{"compound": "CaCu2Si2", "space_group": "I4/mmm", "method": "PBE+SOC", "density of states within about 0.2 eV of the Fermi level [states/eV per atom]": 0.305}